Simulation summary

When Ga3PAsSb in P3m1, trigonal is calculated with PBE+D3, the atomic volume is 24.3 Å3/atom.
We ran rVV10 on NiCu2Al in F-43m, cubic (at a pressure of 3 GPa) and found that its lowest zone-center optical phonon frequency (negative if imaginary) is 176.4 cm-1.
We ran DFT (r2SCAN) on In3AlN2Sb2 in Cmm2, orthorhombic and found that its maximum distance from N to its first-shell neighbors is 1.855 Å.
When Nb3V2N5 in R-3m, rhombohedral (at a pressure of 2 GPa) is calculated with DFT-PBE, the atomic volume is 9.9 Å3/atom.
We ran MACE-MPA-0 (machine-learned potential) on BAlPSb in P3m1 and found that its atomic volume is 17.7 Å3/atom.
When a sheet of AgP2BiSe6 (+3% biaxial strain in its plane) is calculated with DFT-PBE, the electron affinity is 4.39 eV.
We ran DFT-PBEsol on HfIr2TiO8 in Pm, monoclinic (at a pressure of 8 GPa) and found that its density of states within about 0.4 eV of the Fermi energy is 0.307 states/eV per atom.
When Ti4VCN4 in Immm (-1.6% biaxial strain in the (001) plane) is calculated with DFT (r2SCAN), the density of states within about 0.2 eV of the Fermi energy is 0.428 states/eV per atom, the E(ε) − E(0) is 9.989 meV atom⁻¹ and the average in-plane normal stress (+ tensile, − compressive) is -10.70 GPa.
We ran DFT (LDA) on ordered In0.4Al0.6As in R3m, rhombohedral ((0001) in-plane biaxial strain of +3%) and found that its computed band gap E_g is 0.42 eV.
We ran SCAN on Li6SbBi in R-3m, rhombohedral ((0001) in-plane biaxial strain of -0.5%) and found that its directionally averaged hole effective mass (harmonic mean) is 0.226 m0 and its average in-plane normal stress (+ tensile, − compressive) is -0.448 GPa.
When RuNiAl2 in P4/mmm, tetragonal ((001)-plane biaxial strain: +3%, cell clamped out of plane) is calculated with DFT-PBE, the density of states within about 0.2 eV of the Fermi energy is 0.349 states/eV per atom, the Fermi-surface average of v_F is 5.330 10⁵ m/s, the E(ε) − E(0) is 27.15 meV atom⁻¹ and the average in-plane normal stress (+ tensile, − compressive) is 10.62 GPa.
When YPtAl in P-62m, hexagonal is calculated with DFT (r2SCAN), the atomic volume is 19.6 Å3/atom.
We ran DFT-PBE on SnGeSiS6 in Cc, monoclinic ((001)-plane biaxial strain: -3%, cell clamped out of plane) and found that its electron effective mass is 0.53 m0.
When InSc3AlN5 in Cm, monoclinic is calculated with DFT (r2SCAN), the crystallographic density D_x is 5.181 g/cc, the mean nearest-neighbour distance is 2.168 Å, the lattice parameter a is 10.39 Å, the b is 3.164 Å, the lattice constant c is 7.749 Å and the conventional unit cell angle β is 119.3 °.
We ran DFT-PBEsol on Zr6VTe2 in P-62m, hexagonal and found that its atomic volume is 20.9 Å3/atom.
When SnSi3C2Ge2 in Pm, monoclinic ((010) in-plane biaxial strain of -1.6%) is calculated with GFN1-xTB (tight binding), the E(ε) − E(0) is 6.388 meV atom⁻¹ and the average in-plane normal stress (+ tensile, − compressive) is -3.828 GPa.